First-principles data

## IrRhPt4Al4 [C2/m]
AM05 results
E_form: -0.8 eV per atom

## NiPbO3 [R3c]
r2SCAN meta-GGA results
remark: doubtful: the cells may be in different spin or electronic states, so their differences needn't come from the stated change
E_form: -1.0 eV per atom

## MgHf2C [R3m]
DFT-LDA results
remark: doubtful: it includes the strain energy of another functional's geometry
E_form: -0.5 eV per atom

## HfSn4Se9Te [P3m1]
PET-MAD-S 1.6 (machine-learned potential) results
remark: doubtful: it includes the strain energy of another functional's geometry
E_form: -0.6 eV per atom

## Nb6CN5 [#164]
DFT (PBEsol) results
E_form: -1.1 eV per atom

## BeCd2ZnS4 [R3m]
r2SCAN meta-GGA results
E_form: -0.9 eV per atom

## In3Al4P3As4 [#160]
PET-OMAD-S (machine-learned potential) results
E_form: -0.3 eV per atom

## Ca2Zr3O8 [#12]
HSE06 hybrid DFT results
E_form: -3.4 eV per atom

## ZrMoN2 [#38]
DFT-LDA results
remark: doubtful: it includes the strain energy of another functional's geometry
E_form: -1.6 eV per atom

## LaSi2Al2 [I4/mmm]
DFT-LDA results
remark: doubtful: it includes the strain energy of another functional's geometry
E_form: -0.4 eV per atom

## LaIrNi [#74]
MACE-MPA-0 (machine-learned potential) results
E_form: -0.6 eV per atom

## LaLuIr4B4N2 [#65]
HSE06 hybrid DFT results
E_form: -1.0 eV per atom

## AsN2F5 [#71]
r2SCAN meta-GGA results
remark: doubtful: it includes the strain energy of another functional's geometry
E_form: -1.6 eV per atom

## In4GaP2Sb3 [#160]
DFT-LDA results
E_form: -0.1 eV per atom

## TaSn3S5Te2Se [#6]
r²SCAN+rVV10 results
E_form: -0.6 eV per atom

## GePtO4 [#109]
vdW-DF-C09 results
remark: doubtful: it includes the strain energy of another functional's geometry
E_form: -1.3 eV per atom

## Al5Sb3O3 [Pmm2]
DFT-LDA results
E_form: -1.2 eV per atom

## Sc2Se [#186]
r2SCAN meta-GGA results
E_form: -1.2 eV per atom

## B2NP [#156]
N12 results
E_form: -0.3 eV per atom

## Zr6Cr3Ir2Pt [#65]
r2SCAN meta-GGA results
E_form: -0.4 eV per atom

## pyrochlore lutetium stannate
MACE-MPA-0 (machine-learned potential) results
E_form: -2.8 eV per atom

## HfZr3SSe7 [P3m1]
rVV10 results
E_form: -1.4 eV per atom

## Ba2GaNbO6 [#225]
r²SCAN+D3(BJ) results
E_form: -3.0 eV per atom

## Hf4SiC2S [#187]
rSCAN results
E_form: -1.2 eV per atom

## gallium monoselenide (GaSe) [#194]
rev-vdW-DF2 results
E_form: -0.3 eV per atom
measured: GaSe (phase not stated): formation enthalpy -146.4 kJ/mol, or -0.7587 eV/atom (298 K)

## BiSc3S2Te4 [#160]
HSE06+D3(BJ) results
E_form: -1.3 eV per atom

## Ru2AuGa4 [#139]
AM05 results
E_form: -0.2 eV per atom

## Pt5Ag [#123]
TPSS results
remark: doubtful: it includes the strain energy of another functional's geometry
E_form: 0.0 eV per atom

## In2SnTe [#122]
r2SCAN meta-GGA results
E_form: -0.2 eV per atom

## GaSbSSe3 [#1]
HSE06 hybrid DFT results
E_form: -0.3 eV per atom

## CuCo2Al3 [P4/mmm]
MS-B86bl results
E_form: -0.5 eV per atom

## Sc4N2O3 [#12]
DFT-LDA results
remark: doubtful: it includes the strain energy of another functional's geometry
E_form: -3.0 eV per atom